Computed values

Crystal, Symmetry, Case, Theory, Result
Fr2ScAgCl6, #225, -, MS1, formation energy -1.89 eV per atom
Ag4TeSeS6, P1, -, HSE06, average bond length from Se to its 3 closest atoms 2.196 Å
MgZnSSe(11-20) surface, #160, t_film = 4.0 Å, PBEsol, ionisation energy 6.23 eV
H3OBr, #160, "two-dimensional crystal, 1 layer thick", r2SCAN+D3(BJ), calculated min. direct gap 6.315 eV